Simulation summary

| crystal | theory | remark | log10 of an upper bound on the rate constant in cm³ molecule⁻¹ s⁻¹ (100 °C, high-pressure limit) | log10 of an upper bound on the rate constant in cm³ molecule⁻¹ s⁻¹ (200 °C, high-pressure limit) | log10 of an upper bound on the rate constant in cm³ molecule⁻¹ s⁻¹ (300 °C, high-pressure limit) | log10 of an upper bound on the rate constant in cm³ molecule⁻¹ s⁻¹ (400 °C, high-pressure limit) |
|---|---|---|---|---|---|---|
| the gas-phase ligand exchange NbH3F2 + AlH3 → NbH4F + AlH2F | collision-limit rate theory on PBE0-D3(BJ)//ωB97X-D3(BJ) | not checked against measurements; no saddle was found, and the real rate may be far lower; the pair may be trapped as a complex | -14.5 | -13.1 | -12.2 | -11.6 |
| protonolysis reaction RuClF(CO)3(g) + HF(g) → RuF2(CO)3(g) + HCl(g) | collision-limit rate theory on r2SCAN-D4//ωB97X-D3(BJ) | the same calculation in ωB97M-V missed its lab check on rates; no saddle was found, and the real rate may be far lower | -15.5 | -14.2 | -13.3 | -12.7 |
| bimolecular gas-phase exchange TiHI3 + AlH3 → TiH2I2 + AlH2I | collision-limit rate theory on ωB97M-V//ωB97X-D3(BJ) | not checked against measurements; no saddle was found, and the real rate may be far lower; the pair may be trapped as a complex | -12.2 | -11.2 | -10.5 | -10.1 |